Computed values

- Mg₂Pb₂S₅Sn [R3m], +1.2% uniaxial strain along [0001]: r²SCAN lowest optical-branch frequency at the BZ center (negative for an imaginary mode) 33.34 1/cm
- SSb₂Zr₂ [I4/mmm]: PET-MAD-S 1.6 (machine-learned potential) (remark: doubtful: it relaxed to a cell whose proportions differ from the given one's by over 8%; without LO-TO splitting) ω_max(Γ) 418 1/cm
- RbAgCl2 [P4/nmm]: PET-OMat-S (machine-learned potential) (remark: without LO-TO splitting) ω_max(Γ) 218 1/cm
- fcc Cu, +1.5% biaxial strain in the (110) plane: r²SCAN ρ(300 K) 1.8 μΩ-cm; vs measured: unstrained Cu (Fm-3m): resistivity = 1.72 μΩ cm (OFHC copper)
- ScMg2 [Cmcm]: r²SCAN formation energy from the elements -0.01 eV/atom
- In₃VZr₂ [R3̄m]: PET-OMat-S (machine-learned potential) lowest optical-branch frequency at the BZ center (negative for an imaginary mode) 30.05 1/cm
- CuGaBr4 [C2]: r2SCAN+D4 average volume per atom 28.5 Å^3/atom
- HfS₄Sn [P3m1], +1.5% biaxial strain in the (0001) plane, other dimensions held: LDA theoretical direct band gap 1.624 eV
- chalcopyrite GeMgP₂, at 1.5 GPa: PBEsol+D3(BJ) average volume per atom 21.4 Å^3/atom
- Pb₃STe₂ [P3̄m1]: PBEsol ω_max(Γ) of the simulation cell 176.8 1/cm
- MoNbSi₅Ti [P4/mmm]: PBEsol+DMFT theoretical energy gap 0.00 eV
- Al₂PSb [R3m]: LAK average volume per atom 25.5 Å^3/atom
- BaTe [P6₃/mmc]: GW (G₀W₀@HSE06) theoretical energy gap 2.62 eV
- Sr4O2I3Br [Cm]: LDA (remark: doubtful) directional harmonic mean hole mass ⟨1/mh*⟩⁻¹ 1.092 m0
- La2Pd3Ge [R-3m]: HSE06 formation energy from the elements -0.91 eV/atom
- As₂SSe₂ [R3̄m], +3% biaxial strain in the (0001) plane, other dimensions held: CHGNet 0.3.0+D3(BJ) (machine-learned potential) lowest optical-branch frequency at the BZ center (negative for an imaginary mode) -129.8 1/cm